{"compound": "MoN", "space_group": "Pnma", "system": "Heᵢ migration, He surrounded by 2 N and 2 Mo at the rate-determining saddle point for three-dimensional diffusion", "method": "DFT (r2SCAN)", "minimum He-N distance [Å]": 1.77, "minimum He-Mo distance [Å]": 1.77, "shortest distance from He to any Mo site of the undistorted host lattice [Å]": 1.43, "jump length λ of the helium atom [Å]": 2.20}